Q: What does r²SCAN-D4//ωB97X-D3(BJ) give for F⁻ loss from gaseous WF6(thf) upon electron attachment to leave WF5(thf) (thf: tetrahydrofuran) (remark: not checked against measurements)?
A: The 0 K thermochemical threshold energy is 0.88 eV.

Q: What does ωB97M-V//ωB97X-D3(BJ) give for the gas-phase DEA channel of Ni(CO)(PH3) to CO and a loosely bound Ni(PH3)⁻ anion complex (remark: not checked against measurements; unsure, as CCSD(T) disagrees; the double hybrid and the other functionals disagree)?
A: The 0 K thermochemical threshold energy is 1.49 eV.

Task: estimate the PBE0-D3(BJ)//ωB97X-D3(BJ) result for the gas-phase dissociative ionization e⁻ + Zr(NMe2)3(OSiH3) → Zr(NMe2)2(OSiH3) + NMe2⁺ (rearranged) + 2 e⁻ (remark: not checked against measurements).
Answer: 0 K thermochemical threshold energy 9.53 eV

Task: estimate the CCSD(T)//ωB97X-D3(BJ) result for the gas-phase dissociative electron attachment e⁻ + MoO2Cl(NMe2) → MoO2(NMe2) + Cl⁻ (remark: not checked against measurements; some of this molecule's thresholds have a large triples correction).
Answer: 0 K thermochemical threshold energy 0.81 eV

Task: estimate the r²SCAN-D4//ωB97X-D3(BJ) result for the gas-phase dissociative electron attachment e⁻ + Sc(OH)(OEt)2 → Sc(OH)(OEt)⁻ + OEt (remark: not checked against measurements; a structure keeps a stray imaginary mode).
Answer: 0 K thermochemical threshold energy 4.20 eV

Q: What does ωB97M-V//ωB97X-D3(BJ) give for the gas-phase dissociative ionization e⁻ + BMe2(NiPr2) → BMe2 + NiPr2⁺ (rearranged) + 2 e⁻ (remark: not checked against measurements)?
A: The 0 K thermochemical threshold energy is 9.75 eV.

Q: What does PBE0-D3(BJ)//ωB97X-D3(BJ) give for the gas-phase dissociative electron attachment e⁻ + SbCl3(OMe2) → SbCl2(OMe2) + Cl⁻ (remark: not checked against measurements)?
A: The 0 K thermochemical threshold energy is -0.11 eV.